formula  symmetry  theory  result
Hf2NbZn3  P4/mmm  r²SCAN  density of states at the Fermi level 0.30 per eV per atom
Ba2Ge2Te5  Pna2_1, no. 33  r2SCAN+rVV10 shifted to the HSE06 gap  refractive index n (λ → ∞) 3.04; electronic contribution to the dielectric constant 9.25; refractive index at 589 nm 3.67; long-wavelength birefringence 0.059; 589 nm birefringence 0.423; absorption threshold for vertical transitions at α = 1 μm⁻¹ 1.58 eV